SbCl2 + Br⁻ channel of DEA to gaseous SbCl2Br
functional: r²SCAN-D4//ωB97X-D3(BJ)
remark: not checked against measurements
thermochemical reaction threshold ΔE(0 K): -0.47 eV

atomic N adsorbed on a free monolayer of MoS2, coverage 0.72 per nm²
functional: HSE06-D3//r²SCAN+rVV10
remark: not checked against measurements
ΔE_ads (negative means binding): -1.05 eV
ΔE_ads relative to ½ N2(g): 3.85 eV

isolated Pd⁰–Sb⁰ atom pair, lowest electronic state found, relative to the separate atoms
functional: scalar-relativistic PBE0
remark: not checked against measurements
interaction potential at an internuclear distance of 1.4 Å: 44.09 eV
interaction potential at an internuclear distance of 1.5 Å: 27.43 eV
interaction potential at an internuclear distance of 1.6 Å: 16.68 eV
interaction potential at an internuclear distance of 1.8 Å: 5.175 eV
interaction potential at an internuclear distance of 2 Å: 0.504 eV
interaction potential at an internuclear distance of 2.2 Å: -1.222 eV

(0001)-oriented β-Si3N4 with surface concentrations of 6.0 × 10¹⁴ NH2/cm² and 6.0 × 10¹⁴ NH/cm², Al atom (in C4H10Al; bonded to 2 C, and to 3 N of the surface) of the adsorbed product of the step N-H* + AlEt3 → N-AlEt2* + C2H6, coverage 0.67 per nm²
functional: PBEsol ΔSCF on r²SCAN+rVV10 geometries
remark: not checked against measurements; the product may have lower forms
Al 2p3/2 BE shift vs. Al bonded to 3 C in AlEt3(g): -2.50 eV

isolated Ga⁰–In⁰ atom pair, lowest electronic state found, relative to the separate atoms
functional: scalar-relativistic CCSD(T)
remark: not checked against measurements
interaction potential at an internuclear distance of 0.8 Å: 439.0 eV
interaction potential at an internuclear distance of 0.9 Å: 278.2 eV
interaction potential at an internuclear distance of 1 Å: 173.4 eV
interaction potential at an internuclear distance of 1.1 Å: 107.8 eV
interaction potential at an internuclear distance of 1.2 Å: 67.76 eV
interaction potential at an internuclear distance of 1.3 Å: 43.21 eV

(31-42) twin grain boundary in WC-structured MoP
functional: r²SCAN + Landauer transport
remark: this method missed its lab check on pure metals' clean boundaries
AR: 2.13 fΩ m²
average probability of electron reflection: 57.8 %
Landauer–Büttiker conductance per unit area: 0.2710 ×10¹⁵ S/m²

iridium (No. 225), diffusion of interstitial F, at the highest saddle for diffusion in three dimensions, F next to 6 Ir
functional: r²SCAN
QTAIM atomic charge q(F): -0.67 e
fluorine atomic volume V from Bader partitioning: 6.5 Å3

gaseous ZnH(tBu), name: (tert-butyl)hydridozinc
functional: ωB97M-V without VV10//ωB97X-D3(BJ)
remark: not checked against measurements
electronic contribution to the mean static polarizability: 11.8 Å3

3-hexyne adsorbed on hydroxylated monoclinic ZrO2(-111), with 4.5 bridging OH per nm², coverage 0.75 per nm², intact
functional: ωB97M-V//r²SCAN+rVV10
remark: not checked against measurements
ΔE_ads (negative means binding): -0.86 eV

the reaction Mo((CH3)3CN)2(N(CH3)2)2(g) + Si2Cl6(g) + 4 H2(g) → MoSi2(s) + 2 CH3C(CH2)CH3(g) + 2 CH3NCH2(g) + 6 HCl(g) + 2 NH3(g)
functional: ωB97M-V with measured sublimation enthalpies and rev-vdW-DF2's formation energy of the solid
remark: this method missed its lab check
reaction enthalpy ΔH at T = 298 K: 3.45 eV

gaseous Se(CF3), name: (trifluoromethyl)selenium
functional: ωB97X-D3(BJ)
Se–C interatomic distance: 1.952 Å

vanadium disilicide (No. 180), substitutional Si on the V sublattice paired with a single V vacancy
functional: PBEsol
remark: the same calculation in r2SCAN missed its lab check on diffusion in compounds
E_f,eff (300 °C, stoichiometric composition): 5.04 eV